{"compound": "low-density a-InGaZnO₄ (ρ = 5.53 g/cm³)", "system": "O atom (bonded to 1 In, 1 Ga and 2 Zn at 1.89 to 2.17 Å), pristine structure from quench run 3", "method": "LAK on r2SCAN geometries", "remark": "such values missed their lab check; a learned potential made the glass", "quadrupole coupling C_Q of ¹⁷O [MHz]": 2.39}